Computed values

At the BEEF-vdW level, C₉H₇Bi₃ (space group P1̄) shows a near-Fermi-level density of states (DOS, window half-width ≈ 0.4 eV) of 0.135 states/eV per atom.

According to r²SCAN, Sc8AsPBi6 (space group Immm) (-1% biaxial strain in the (100) plane) has a near-Fermi-level density of states (DOS, window half-width ≈ 0.4 eV) of 0.209 states/eV per atom, a strain energy of 2.270 meV atom⁻¹ and a ⟨σ_∥⟩ (tension positive) of -1.374 GPa.

According to r²SCAN, ordered Ta₀.₂₅Nb₀.₇₅Ni₂ (space group P3m1) has a near-Fermi-level density of states (DOS, window half-width ≈ 0.4 eV) of 1.276 states/eV per atom.

At the r²SCAN level, Cu₂SnSb (space group Amm2) (remark: doubtful) shows a near-Fermi-level density of states (DOS, window half-width ≈ 0.4 eV) of 0.406 states/eV per atom.